Relaxed structures from a DFT study of an adlayer of CHC on Al-terminated Ni2Al3(10-11)

They can include metastable forms and reference structures, such as a clean host or a free molecule. Learned potentials proposed many of the starting structures, and made any amorphous part.

A slab (Al60C14H7Ni30), relaxed in rev-vdW-DF2 with the first 50 atoms held:
111
Lattice="11.7163 0 0 -5.5533 10.3166 0 0 0 27.5" pbc="T T F"
Al 5.361 1.13 6
Al 1.908 3.193 6
Al -1.546 5.256 6
Al 6.716 7.32 6
Al 3.262 9.383 6
Al 2.685 0.572 6.108
Al 8.154 1.882 6.054
Al -0.769 2.635 6.108
Al 4.7 3.946 6.054
Al 7.493 4.698 6.108
Al 1.246 6.009 6.054
Al 4.039 6.762 6.108
Al -2.208 8.072 6.054
Al 0.585 8.825 6.108
Al 6.055 10.136 6.054
Ni 9.837 0.777 7.418
Ni 6.383 2.841 7.418
Ni 2.929 4.904 7.418
Ni -0.524 6.967 7.418
Ni -3.978 9.031 7.418
Ni 7.162 0.221 7.528
Ni 3.708 2.284 7.528
Ni 0.254 4.348 7.528
Ni -3.2 6.411 7.528
Ni 5.063 8.474 7.528
Al 2.598 0.427 8.839
Al -0.856 2.49 8.839
Al 7.407 4.553 8.839
Al 3.953 6.617 8.839
Al 0.499 8.68 8.839
Al 5.391 1.179 8.892
Al 8.184 1.932 8.946
Al 1.937 3.243 8.892
Al 4.73 3.995 8.946
Al -1.517 5.306 8.892
Al 1.276 6.059 8.946
Al 6.746 7.369 8.892
Al -2.178 8.122 8.946
Al 3.292 9.433 8.892
Al 6.085 10.185 8.946
Ni 7.074 0.074 10.257
Ni 3.62 2.138 10.257
Ni 0.166 4.201 10.257
Ni -3.287 6.264 10.257
Ni 4.975 8.328 10.257
Ni 0.945 1.582 10.366
Ni 9.207 3.645 10.366
Ni 5.753 5.708 10.366
Ni 2.299 7.771 10.366
Ni -1.155 9.835 10.366
Al 2.577 0.434 11.636
Al 8.102 1.769 11.67
Al -0.84 2.526 11.738
Al 4.63 3.865 11.693
Al 7.471 4.575 11.714
Al -1.466 5.348 11.745
Al 1.185 5.908 11.71
Al 3.962 6.647 11.741
Al -2.257 7.965 11.683
Al 0.522 8.715 11.716
Al 5.97 10.042 11.659
Al 5.411 1.249 11.765
Al 1.961 3.256 11.81
Al 6.79 7.436 11.78
Al 3.294 9.448 11.82
Ni 0.781 1.422 13.09
Ni 9.139 3.431 13.142
Ni 5.755 5.557 13.06
Ni -1.263 9.726 13.072
Ni 9.849 0.826 13.182
Ni 6.454 2.939 13.203
Ni 2.943 4.99 13.222
Ni -0.49 7.082 13.212
Ni 2.161 7.594 13.192
Ni -3.878 9.138 13.191
Al 2.671 0.679 14.294
Al -1.668 5.31 14.363
Al 5.402 1.114 14.469
Al 1.616 3.348 14.526
Al 4.186 6.666 14.483
Al 6.869 7.274 14.517
Al 0.477 8.775 14.528
Al 5.964 9.932 14.51
Al 8.082 1.855 14.599
Al 4.67 3.803 14.605
Al 7.432 4.555 14.577
Al -2.197 8.132 14.627
Al 3.112 9.464 14.574
Al -0.9 2.376 14.757
Al 1.024 6.059 14.947
C 2.8 5.167 15.222
C 3.922 2.008 15.402
C -0.107 4.109 15.383
C 5.367 8.165 15.416
C 8.404 5.934 15.504
C 1.216 10.261 15.526
C 2.633 2.168 15.848
C 4.079 8.342 15.897
C 3.97 5.075 15.972
C 7.773 0.641 16.145
C -3.178 7.189 16.074
C -0.251 5.199 16.198
C -0.523 1.102 16.252
H 2.174 1.63 16.699
H 3.658 7.729 16.723
C -0.074 0.205 16.974
H 4.021 5.32 17.044
H -3.745 7.512 16.964
H 8.286 0.361 17.076
H -0.918 5.294 17.067
H 6.424 9.765 17.658

A slab (Al60C14H7Ni30), relaxed in rev-vdW-DF2 with the first 50 atoms held:
111
Lattice="11.7163 0 0 -5.5533 10.3166 0 0 0 27.5" pbc="T T F"
Al 5.361 1.13 6
Al 1.908 3.193 6
Al -1.546 5.256 6
Al 6.716 7.32 6
Al 3.262 9.383 6
Al 2.685 0.572 6.108
Al 8.154 1.882 6.054
Al -0.769 2.635 6.108
Al 4.7 3.946 6.054
Al 7.493 4.698 6.108
Al 1.246 6.009 6.054
Al 4.039 6.762 6.108
Al -2.208 8.072 6.054
Al 0.585 8.825 6.108
Al 6.055 10.136 6.054
Ni 9.837 0.777 7.418
Ni 6.383 2.841 7.418
Ni 2.929 4.904 7.418
Ni -0.524 6.967 7.418
Ni -3.978 9.031 7.418
Ni 7.162 0.221 7.528
Ni 3.708 2.284 7.528
Ni 0.254 4.348 7.528
Ni -3.2 6.411 7.528
Ni 5.063 8.474 7.528
Al 2.598 0.427 8.839
Al -0.856 2.49 8.839
Al 7.407 4.553 8.839
Al 3.953 6.617 8.839
Al 0.499 8.68 8.839
Al 5.391 1.179 8.892
Al 8.184 1.932 8.946
Al 1.937 3.243 8.892
Al 4.73 3.995 8.946
Al -1.517 5.306 8.892
Al 1.276 6.059 8.946
Al 6.746 7.369 8.892
Al -2.178 8.122 8.946
Al 3.292 9.433 8.892
Al 6.085 10.185 8.946
Ni 7.074 0.074 10.257
Ni 3.62 2.138 10.257
Ni 0.166 4.201 10.257
Ni -3.287 6.264 10.257
Ni 4.975 8.328 10.257
Ni 0.945 1.582 10.366
Ni 9.207 3.645 10.366
Ni 5.753 5.708 10.366
Ni 2.299 7.771 10.366
Ni -1.155 9.835 10.366
Al 2.59 0.442 11.649
Al 8.099 1.775 11.659
Al -0.827 2.552 11.749
Al 4.633 3.869 11.655
Al 7.452 4.589 11.729
Al -1.477 5.351 11.745
Al 1.177 5.924 11.681
Al -2.271 7.983 11.665
Al 0.535 8.729 11.734
Al 5.984 10.043 11.653
Al 5.413 1.237 11.787
Al 1.972 3.263 11.799
Al 3.978 6.673 11.775
Al 6.781 7.426 11.785
Al 3.314 9.456 11.797
Ni 0.791 1.421 13.082
Ni 9.118 3.432 13.147
Ni 5.681 5.531 13.111
Ni -1.24 9.716 13.102
Ni 9.883 0.851 13.168
Ni 6.435 2.932 13.193
Ni 2.938 5.007 13.22
Ni -0.537 7.095 13.167
Ni 2.171 7.6 13.191
Ni -3.885 9.142 13.191
Al 2.677 0.699 14.304
Al -1.649 5.296 14.367
Al 5.42 1.092 14.529
Al 8.078 1.8 14.539
Al 1.652 3.304 14.481
Al 4.523 3.717 14.489
Al 6.817 7.276 14.502
Al 3.105 9.497 14.486
Al 5.972 9.963 14.524
Al 7.409 4.547 14.576
Al 1.152 5.972 14.606
Al -2.239 8.108 14.611
Al 0.474 8.69 14.577
Al 4.078 6.552 14.691
Al -0.904 2.418 14.77
C 3.932 1.946 15.422
C -0.054 4.115 15.381
C 5.336 8.198 15.39
C 7.224 0.399 15.528
C 8.418 5.916 15.496
C 2.659 2.238 15.895
C 4.054 8.406 15.856
C 0.048 5.284 16.089
C -3.201 7.17 16.075
C 4.493 5.304 16.2
C 0.815 9.853 16.155
C -0.5 1.139 16.253
H 3.598 7.823 16.689
H 2.263 1.831 16.846
C 4.887 4.341 16.87
C -0.058 0.228 16.961
H -0.56 5.577 16.96
H -3.783 7.477 16.962
H 0.442 9.965 17.185
H 5.189 3.546 17.526
H 6.424 9.778 17.642

A slab (Al60C14H7Ni30), relaxed in rev-vdW-DF2 with the first 50 atoms held:
111
Lattice="11.7163 0 0 -5.5533 10.3166 0 0 0 27.5" pbc="T T F"
Al 5.361 1.13 6
Al 1.908 3.193 6
Al -1.546 5.256 6
Al 6.716 7.32 6
Al 3.262 9.383 6
Al 2.685 0.572 6.108
Al 8.154 1.882 6.054
Al -0.769 2.635 6.108
Al 4.7 3.946 6.054
Al 7.493 4.698 6.108
Al 1.246 6.009 6.054
Al 4.039 6.762 6.108
Al -2.208 8.072 6.054
Al 0.585 8.825 6.108
Al 6.055 10.136 6.054
Ni 9.837 0.777 7.418
Ni 6.383 2.841 7.418
Ni 2.929 4.904 7.418
Ni -0.524 6.967 7.418
Ni -3.978 9.031 7.418
Ni 7.162 0.221 7.528
Ni 3.708 2.284 7.528
Ni 0.254 4.348 7.528
Ni -3.2 6.411 7.528
Ni 5.063 8.474 7.528
Al 2.598 0.427 8.839
Al -0.856 2.49 8.839
Al 7.407 4.553 8.839
Al 3.953 6.617 8.839
Al 0.499 8.68 8.839
Al 5.391 1.179 8.892
Al 8.184 1.932 8.946
Al 1.937 3.243 8.892
Al 4.73 3.995 8.946
Al -1.517 5.306 8.892
Al 1.276 6.059 8.946
Al 6.746 7.369 8.892
Al -2.178 8.122 8.946
Al 3.292 9.433 8.892
Al 6.085 10.185 8.946
Ni 7.074 0.074 10.257
Ni 3.62 2.138 10.257
Ni 0.166 4.201 10.257
Ni -3.287 6.264 10.257
Ni 4.975 8.328 10.257
Ni 0.945 1.582 10.366
Ni 9.207 3.645 10.366
Ni 5.753 5.708 10.366
Ni 2.299 7.771 10.366
Ni -1.155 9.835 10.366
Al 2.581 0.445 11.636
Al 8.102 1.77 11.652
Al 4.618 3.848 11.693
Al 7.434 4.562 11.699
Al -1.466 5.359 11.733
Al 1.195 5.897 11.712
Al 3.984 6.634 11.742
Al 6.799 7.433 11.728
Al -2.256 7.979 11.694
Al 0.522 8.678 11.667
Al 5.965 10.039 11.686
Al 5.418 1.233 11.835
Al -0.859 2.543 11.752
Al 1.957 3.257 11.819
Al 3.289 9.454 11.841
Ni 5.723 5.532 13.043
Ni 0.773 1.464 13.101
Ni 9.063 3.452 13.085
Ni -1.236 9.748 13.117
Ni 9.89 0.825 13.223
Ni 6.4 2.93 13.239
Ni 2.946 4.978 13.209
Ni -0.468 7.11 13.243
Ni 2.257 7.55 13.174
Ni -3.88 9.17 13.188
Al 2.675 0.727 14.29
Al -1.726 5.329 14.336
Al 0.671 8.9 14.32
Al 6.814 7.318 14.361
Al 7.965 1.6 14.48
Al 1.493 3.395 14.531
Al 4.597 3.788 14.639
Al 7.378 4.553 14.568
Al 4.211 6.552 14.615
Al -2.162 8.149 14.644
Al 3.517 9.21 14.592
Al 6.172 10.158 14.639
Al 5.316 1.154 14.715
Al -1.208 2.511 14.819
Al 0.937 6.094 14.996
C 2.692 5.133 15.193
C -0.2 4.137 15.387
C 6.806 0.175 15.472
C 3.759 2.045 15.492
C 8.321 5.995 15.455
C 5.218 8.019 15.466
C 2.445 2.203 15.869
C 3.824 5.041 16.016
C -3.258 7.245 16.026
C 2.069 9.474 15.952
C 5.289 9.224 16.129
C -0.341 5.216 16.227
C 9.192 2.254 16.303
H 1.952 1.634 16.682
H 1.808 8.87 16.847
H -3.884 7.605 16.86
H 4.626 9.532 16.954
C 8.246 2.234 17.094
H 3.8 5.221 17.101
H -1.03 5.278 17.084
H 7.428 2.19 17.79

A slab (Al60C14H7Ni30), relaxed in rev-vdW-DF2 with the first 50 atoms held:
111
Lattice="11.7163 0 0 -5.5533 10.3166 0 0 0 27.5" pbc="T T F"
Al 5.361 1.13 6
Al 1.908 3.193 6
Al -1.546 5.256 6
Al 6.716 7.32 6
Al 3.262 9.383 6
Al 2.685 0.572 6.108
Al 8.154 1.882 6.054
Al -0.769 2.635 6.108
Al 4.7 3.946 6.054
Al 7.493 4.698 6.108
Al 1.246 6.009 6.054
Al 4.039 6.762 6.108
Al -2.208 8.072 6.054
Al 0.585 8.825 6.108
Al 6.055 10.136 6.054
Ni 9.837 0.777 7.418
Ni 6.383 2.841 7.418
Ni 2.929 4.904 7.418
Ni -0.524 6.967 7.418
Ni -3.978 9.031 7.418
Ni 7.162 0.221 7.528
Ni 3.708 2.284 7.528
Ni 0.254 4.348 7.528
Ni -3.2 6.411 7.528
Ni 5.063 8.474 7.528
Al 2.598 0.427 8.839
Al -0.856 2.49 8.839
Al 7.407 4.553 8.839
Al 3.953 6.617 8.839
Al 0.499 8.68 8.839
Al 5.391 1.179 8.892
Al 8.184 1.932 8.946
Al 1.937 3.243 8.892
Al 4.73 3.995 8.946
Al -1.517 5.306 8.892
Al 1.276 6.059 8.946
Al 6.746 7.369 8.892
Al -2.178 8.122 8.946
Al 3.292 9.433 8.892
Al 6.085 10.185 8.946
Ni 7.074 0.074 10.257
Ni 3.62 2.138 10.257
Ni 0.166 4.201 10.257
Ni -3.287 6.264 10.257
Ni 4.975 8.328 10.257
Ni 0.945 1.582 10.366
Ni 9.207 3.645 10.366
Ni 5.753 5.708 10.366
Ni 2.299 7.771 10.366
Ni -1.155 9.835 10.366
Al 2.575 0.457 11.637
Al 4.672 3.863 11.589
Al 0.503 8.677 11.629
Al 8.111 1.752 11.687
Al -1.466 5.36 11.731
Al 1.188 5.907 11.677
Al 6.795 7.442 11.727
Al -2.288 7.992 11.675
Al 5.968 10.044 11.707
Al 5.408 1.217 11.836
Al -0.845 2.551 11.761
Al 1.982 3.244 11.814
Al 7.464 4.615 11.777
Al 4.014 6.651 11.774
Al 3.292 9.469 11.818
Ni 0.766 1.454 13.134
Ni 2.252 7.579 13.137
Ni -1.273 9.747 13.079
Ni 9.916 0.835 13.237
Ni 6.472 2.887 13.177
Ni 9.074 3.427 13.161
Ni 2.898 4.999 13.23
Ni 5.671 5.45 13.206
Ni -0.516 7.136 13.161
Ni -3.889 9.197 13.183
Al 4.465 3.583 14.232
Al 2.693 0.773 14.296
Al -1.701 5.337 14.33
Al 6.757 7.32 14.32
Al 0.655 8.89 14.269
Al 1.584 3.369 14.505
Al 3.573 9.157 14.516
Al 8.022 1.696 14.639
Al 1.127 6.065 14.615
Al -2.17 8.171 14.611
Al 5.366 1.101 14.722
Al 4.015 6.403 14.714
Al -0.976 2.542 14.77
Al 7.366 4.481 14.768
Al 6.13 10.142 14.803
C 3.858 2.065 15.45
C -0.096 4.236 15.378
C 8.392 6.054 15.417
C 5.421 8.374 15.407
C 6.816 0.045 15.459
C 2.597 2.365 15.942
C 2.557 10.164 15.898
C -3.255 7.295 16.002
C 0.025 5.389 16.103
C 4.461 7.687 16.138
C 7.78 2.835 16.279
C -0.603 1.407 16.368
H 8.536 0.404 16.757
H -3.96 7.647 16.779
H 2.236 1.975 16.91
H -0.598 5.692 16.96
H 3.955 8.087 17.032
C -0.179 0.507 17.106
C 7.51 3.755 17.062
H 7.323 4.484 17.829
H -5.43 10.117 17.857

A slab (Al60C16H8Ni30), relaxed in rev-vdW-DF2 with the first 50 atoms held:
114
Lattice="11.7163 0 0 -5.5533 10.3166 0 0 0 27.5" pbc="T T F"
Al 5.361 1.13 6
Al 1.908 3.193 6
Al -1.546 5.256 6
Al 6.716 7.32 6
Al 3.262 9.383 6
Al 2.685 0.572 6.108
Al 8.154 1.882 6.054
Al -0.769 2.635 6.108
Al 4.7 3.946 6.054
Al 7.493 4.698 6.108
Al 1.246 6.009 6.054
Al 4.039 6.762 6.108
Al -2.208 8.072 6.054
Al 0.585 8.825 6.108
Al 6.055 10.136 6.054
Ni 9.837 0.777 7.418
Ni 6.383 2.841 7.418
Ni 2.929 4.904 7.418
Ni -0.524 6.967 7.418
Ni -3.978 9.031 7.418
Ni 7.162 0.221 7.528
Ni 3.708 2.284 7.528
Ni 0.254 4.348 7.528
Ni -3.2 6.411 7.528
Ni 5.063 8.474 7.528
Al 2.598 0.427 8.839
Al -0.856 2.49 8.839
Al 7.407 4.553 8.839
Al 3.953 6.617 8.839
Al 0.499 8.68 8.839
Al 5.391 1.179 8.892
Al 8.184 1.932 8.946
Al 1.937 3.243 8.892
Al 4.73 3.995 8.946
Al -1.517 5.306 8.892
Al 1.276 6.059 8.946
Al 6.746 7.369 8.892
Al -2.178 8.122 8.946
Al 3.292 9.433 8.892
Al 6.085 10.185 8.946
Ni 7.074 0.074 10.257
Ni 3.62 2.138 10.257
Ni 0.166 4.201 10.257
Ni -3.287 6.264 10.257
Ni 4.975 8.328 10.257
Ni 0.945 1.582 10.366
Ni 9.207 3.645 10.366
Ni 5.753 5.708 10.366
Ni 2.299 7.771 10.366
Ni -1.155 9.835 10.366
Al 2.579 0.44 11.637
Al 8.093 1.776 11.685
Al 4.638 3.862 11.695
Al 7.482 4.601 11.739
Al -1.465 5.349 11.738
Al 1.186 5.894 11.702
Al 3.964 6.636 11.739
Al -2.264 7.972 11.681
Al 0.528 8.718 11.71
Al 5.966 10.052 11.665
Al 5.42 1.256 11.762
Al -0.842 2.544 11.754
Al 1.96 3.25 11.811
Al 6.787 7.433 11.787
Al 3.312 9.449 11.799
Ni 0.777 1.426 13.095
Ni 9.106 3.439 13.141
Ni 5.751 5.549 13.092
Ni -1.247 9.736 13.075
Ni 9.833 0.856 13.212
Ni 6.469 2.958 13.207
Ni 2.948 4.971 13.213
Ni -0.478 7.099 13.189
Ni 2.162 7.561 13.164
Ni -3.889 9.153 13.186
Al 2.671 0.677 14.299
Al -1.674 5.33 14.339
Al 5.399 1.147 14.469
Al 1.597 3.356 14.528
Al 4.15 6.696 14.474
Al 6.836 7.279 14.503
Al 3.102 9.47 14.485
Al 5.962 9.939 14.52
Al 4.66 3.832 14.62
Al -2.182 8.135 14.609
Al 0.511 8.759 14.562
Al 8.05 1.834 14.746
Al 7.454 4.496 14.743
Al -0.924 2.372 14.793
Al 1.017 6.084 14.95
C 2.787 5.172 15.205
C 7.068 0.164 15.357
C 3.932 2.04 15.414
C -0.13 4.108 15.375
C 8.419 6.043 15.439
C 5.347 8.163 15.422
C 2.63 2.172 15.833
C 4.057 8.4 15.871
C 3.941 5.105 15.981
C -3.165 7.262 16.074
C -0.274 5.213 16.173
C 0.704 9.803 16.227
C -0.494 1.087 16.266
C 8.043 2.941 16.404
H 2.16 1.587 16.649
H 3.606 7.855 16.729
H -3.813 7.583 16.91
C -0.049 0.188 16.987
H -0.96 5.313 17.029
H 3.971 5.368 17.049
H 0.331 10.141 17.206
C 7.913 3.599 17.437
H 6.439 9.741 17.669
H 7.802 4.195 18.322

A slab (Al60C16H8Ni30), relaxed in rev-vdW-DF2 with the first 50 atoms held:
114
Lattice="11.7163 0 0 -5.5533 10.3166 0 0 0 27.5" pbc="T T F"
Al 5.361 1.13 6
Al 1.908 3.193 6
Al -1.546 5.256 6
Al 6.716 7.32 6
Al 3.262 9.383 6
Al 2.685 0.572 6.108
Al 8.154 1.882 6.054
Al -0.769 2.635 6.108
Al 4.7 3.946 6.054
Al 7.493 4.698 6.108
Al 1.246 6.009 6.054
Al 4.039 6.762 6.108
Al -2.208 8.072 6.054
Al 0.585 8.825 6.108
Al 6.055 10.136 6.054
Ni 9.837 0.777 7.418
Ni 6.383 2.841 7.418
Ni 2.929 4.904 7.418
Ni -0.524 6.967 7.418
Ni -3.978 9.031 7.418
Ni 7.162 0.221 7.528
Ni 3.708 2.284 7.528
Ni 0.254 4.348 7.528
Ni -3.2 6.411 7.528
Ni 5.063 8.474 7.528
Al 2.598 0.427 8.839
Al -0.856 2.49 8.839
Al 7.407 4.553 8.839
Al 3.953 6.617 8.839
Al 0.499 8.68 8.839
Al 5.391 1.179 8.892
Al 8.184 1.932 8.946
Al 1.937 3.243 8.892
Al 4.73 3.995 8.946
Al -1.517 5.306 8.892
Al 1.276 6.059 8.946
Al 6.746 7.369 8.892
Al -2.178 8.122 8.946
Al 3.292 9.433 8.892
Al 6.085 10.185 8.946
Ni 7.074 0.074 10.257
Ni 3.62 2.138 10.257
Ni 0.166 4.201 10.257
Ni -3.287 6.264 10.257
Ni 4.975 8.328 10.257
Ni 0.945 1.582 10.366
Ni 9.207 3.645 10.366
Ni 5.753 5.708 10.366
Ni 2.299 7.771 10.366
Ni -1.155 9.835 10.366
Al -2.257 7.974 11.65
Al 8.123 1.784 11.668
Al 1.979 3.293 11.735
Al 4.636 3.849 11.673
Al 7.439 4.574 11.668
Al 1.174 5.914 11.673
Al 3.969 6.683 11.72
Al 5.988 10.03 11.679
Al 2.626 0.494 11.75
Al 5.434 1.225 11.772
Al -0.796 2.539 11.772
Al -1.507 5.338 11.813
Al 6.786 7.424 11.77
Al 0.508 8.73 11.76
Al 3.303 9.483 11.792
Ni 0.846 1.363 13.129
Ni 9.156 3.444 13.117
Ni 5.658 5.572 13.081
Ni 2.163 7.61 13.149
Ni -1.307 9.664 13.114
Ni 9.91 0.857 13.222
Ni 6.439 2.989 13.193
Ni 3.003 5.016 13.155
Ni -0.467 7.018 13.187
Ni -3.938 9.141 13.182
Al 1.899 3.175 14.342
Al 7.54 4.737 14.343
Al 5.238 1.191 14.436
Al 8.018 1.731 14.53
Al 6.657 7.369 14.473
Al -2.331 7.831 14.481
Al 3.398 9.313 14.462
Al 4.735 3.938 14.607
Al -1.349 5.117 14.552
Al 1.306 5.982 14.629
Al 3.974 6.664 14.569
Al 0.373 8.791 14.643
Al 6.051 10.04 14.703
Al 2.532 0.44 14.759
Al -0.962 2.421 14.851
C 6.734 0.351 15.383
C 3.603 2.028 15.365
C 0.317 3.846 15.423
C 8.098 6.475 15.404
C 5.037 8.434 15.359
C 1.994 9.65 15.842
C -2.823 5.448 15.9
C 3.651 3.204 16.069
C 0.392 5.054 16.098
C 4.827 7.365 16.195
C -0.865 8.457 16.179
C 9.387 2.18 16.301
C 1.347 0.2 16.367
H 1.726 8.999 16.704
H 8.639 4.873 16.813
H 2.956 3.513 16.868
H -0.264 5.346 16.936
C -1.854 8.294 16.902
C 8.39 2.134 17.028
C 0.439 0.206 17.203
H 5.306 7.176 17.169
H -2.677 8.169 17.58
H 7.545 2.06 17.689
H 11.374 0.215 17.942

A slab (Al60C16H8Ni30), relaxed in rev-vdW-DF2 with the first 50 atoms held:
114
Lattice="11.7163 0 0 -5.5533 10.3166 0 0 0 27.5" pbc="T T F"
Al 5.361 1.13 6
Al 1.908 3.193 6
Al -1.546 5.256 6
Al 6.716 7.32 6
Al 3.262 9.383 6
Al 2.685 0.572 6.108
Al 8.154 1.882 6.054
Al -0.769 2.635 6.108
Al 4.7 3.946 6.054
Al 7.493 4.698 6.108
Al 1.246 6.009 6.054
Al 4.039 6.762 6.108
Al -2.208 8.072 6.054
Al 0.585 8.825 6.108
Al 6.055 10.136 6.054
Ni 9.837 0.777 7.418
Ni 6.383 2.841 7.418
Ni 2.929 4.904 7.418
Ni -0.524 6.967 7.418
Ni -3.978 9.031 7.418
Ni 7.162 0.221 7.528
Ni 3.708 2.284 7.528
Ni 0.254 4.348 7.528
Ni -3.2 6.411 7.528
Ni 5.063 8.474 7.528
Al 2.598 0.427 8.839
Al -0.856 2.49 8.839
Al 7.407 4.553 8.839
Al 3.953 6.617 8.839
Al 0.499 8.68 8.839
Al 5.391 1.179 8.892
Al 8.184 1.932 8.946
Al 1.937 3.243 8.892
Al 4.73 3.995 8.946
Al -1.517 5.306 8.892
Al 1.276 6.059 8.946
Al 6.746 7.369 8.892
Al -2.178 8.122 8.946
Al 3.292 9.433 8.892
Al 6.085 10.185 8.946
Ni 7.074 0.074 10.257
Ni 3.62 2.138 10.257
Ni 0.166 4.201 10.257
Ni -3.287 6.264 10.257
Ni 4.975 8.328 10.257
Ni 0.945 1.582 10.366
Ni 9.207 3.645 10.366
Ni 5.753 5.708 10.366
Ni 2.299 7.771 10.366
Ni -1.155 9.835 10.366
Al 4.622 3.878 11.6
Al 2.599 0.459 11.658
Al 8.076 1.766 11.688
Al -0.86 2.504 11.687
Al -1.48 5.333 11.716
Al 1.198 5.923 11.657
Al 6.806 7.429 11.713
Al -2.251 7.964 11.67
Al 0.526 8.692 11.723
Al 6.003 10.05 11.709
Al 5.389 1.234 11.8
Al 7.411 4.63 11.775
Al 4.021 6.666 11.767
Al 3.32 9.503 11.778
Al 1.951 3.257 11.883
Ni 9.047 3.458 13.112
Ni 2.93 5.041 13.146
Ni -0.531 7.006 13.1
Ni 2.302 7.662 13.103
Ni -1.233 9.679 13.092
Ni 9.919 0.847 13.214
Ni 0.811 1.502 13.203
Ni 6.426 2.913 13.184
Ni 5.568 5.448 13.225
Ni -3.863 9.146 13.165
Al 2.751 0.639 14.322
Al 4.291 3.514 14.263
Al 6.657 7.345 14.294
Al -1.993 5.272 14.4
Al -0.951 2.615 14.466
Al 0.671 8.816 14.531
Al 3.575 9.216 14.476
Al 5.476 1.089 14.584
Al 1.291 6.157 14.566
Al 8.076 1.812 14.678
Al 6.216 10.109 14.672
Al 7.098 4.512 14.845
Al -1.979 8.194 14.794
Al 4.003 6.57 14.855
C 2.397 4.48 15.082
C -0.634 6.42 15.06
Al 1.529 2.743 15.422
C 8.082 6.12 15.438
C 5.141 8.105 15.427
C 6.908 0.169 15.47
C 3.946 1.923 15.463
C -3.422 7.376 15.913
C -0.162 7.504 15.876
C 2.631 10.235 15.893
C 2.753 5.482 16.012
C 5.463 9.177 16.235
C 2.852 1.585 16.279
C 7.763 2.926 16.316
C -0.451 2.958 16.346
H 8.666 0.498 16.711
H -4.043 7.883 16.672
H -0.149 7.425 16.978
H 2.943 0.844 17.09
C 7.397 3.804 17.109
H 2.556 5.367 17.094
H 4.993 9.385 17.209
C -0.023 3.118 17.491
H 7.151 4.502 17.888
H 0.332 3.26 18.495

A slab (Al60C16H8Ni30), relaxed in rev-vdW-DF2 with the first 50 atoms held:
114
Lattice="11.7163 0 0 -5.5533 10.3166 0 0 0 27.5" pbc="T T F"
Al 5.361 1.13 6
Al 1.908 3.193 6
Al -1.546 5.256 6
Al 6.716 7.32 6
Al 3.262 9.383 6
Al 2.685 0.572 6.108
Al 8.154 1.882 6.054
Al -0.769 2.635 6.108
Al 4.7 3.946 6.054
Al 7.493 4.698 6.108
Al 1.246 6.009 6.054
Al 4.039 6.762 6.108
Al -2.208 8.072 6.054
Al 0.585 8.825 6.108
Al 6.055 10.136 6.054
Ni 9.837 0.777 7.418
Ni 6.383 2.841 7.418
Ni 2.929 4.904 7.418
Ni -0.524 6.967 7.418
Ni -3.978 9.031 7.418
Ni 7.162 0.221 7.528
Ni 3.708 2.284 7.528
Ni 0.254 4.348 7.528
Ni -3.2 6.411 7.528
Ni 5.063 8.474 7.528
Al 2.598 0.427 8.839
Al -0.856 2.49 8.839
Al 7.407 4.553 8.839
Al 3.953 6.617 8.839
Al 0.499 8.68 8.839
Al 5.391 1.179 8.892
Al 8.184 1.932 8.946
Al 1.937 3.243 8.892
Al 4.73 3.995 8.946
Al -1.517 5.306 8.892
Al 1.276 6.059 8.946
Al 6.746 7.369 8.892
Al -2.178 8.122 8.946
Al 3.292 9.433 8.892
Al 6.085 10.185 8.946
Ni 7.074 0.074 10.257
Ni 3.62 2.138 10.257
Ni 0.166 4.201 10.257
Ni -3.287 6.264 10.257
Ni 4.975 8.328 10.257
Ni 0.945 1.582 10.366
Ni 9.207 3.645 10.366
Ni 5.753 5.708 10.366
Ni 2.299 7.771 10.366
Ni -1.155 9.835 10.366
Al 2.599 0.46 11.669
Al 8.091 1.771 11.688
Al 4.636 3.852 11.651
Al 7.448 4.609 11.744
Al -1.495 5.366 11.738
Al 1.194 5.9 11.677
Al -2.261 7.968 11.676
Al 0.548 8.724 11.72
Al 5.982 10.061 11.673
Al 5.42 1.242 11.77
Al -0.836 2.562 11.771
Al 1.96 3.265 11.816
Al 3.986 6.65 11.755
Al 6.765 7.429 11.773
Al 3.331 9.467 11.798
Ni 0.795 1.436 13.12
Ni 9.07 3.462 13.098
Ni 5.661 5.5 13.092
Ni 2.221 7.578 13.149
Ni -1.226 9.687 13.082
Ni 9.871 0.888 13.234
Ni 6.465 2.927 13.193
Ni 2.949 4.979 13.19
Ni -0.46 7.085 13.163
Ni -3.869 9.141 13.204
Al 2.701 0.629 14.343
Al -1.557 5.235 14.348
Al 6.827 7.224 14.434
Al 5.437 1.104 14.472
Al 1.689 3.301 14.55
Al 4.559 3.727 14.487
Al 3.135 9.478 14.471
Al 5.991 9.934 14.535
Al 1.2 6.051 14.633
Al 4.113 6.556 14.643
Al -2.223 8.084 14.611
Al 0.532 8.724 14.573
Al 8.081 1.854 14.749
Al 7.47 4.468 14.715
Al -0.867 2.347 14.88
C 7.129 0.17 15.364
C 3.966 1.946 15.404
C -0.22 4.153 15.426
C 8.298 6.128 15.386
C 5.377 8.149 15.377
C 4.098 8.389 15.841
C 2.684 2.16 15.894
C 0.808 4.799 16.093
C -2.394 6.754 16.053
C 4.416 5.308 16.18
C 0.731 9.811 16.206
C -0.405 1.021 16.309
C 8.054 3.014 16.404
H 3.652 7.855 16.709
H 2.291 1.658 16.802
H 1.383 4.361 16.928
C 4.753 4.35 16.887
H -1.797 6.315 16.871
C 0.024 0.116 17.031
H 0.327 10.157 17.169
C 8.114 3.406 17.569
H 5.04 3.558 17.552
H 6.515 9.651 17.692
H 8.183 3.791 18.569
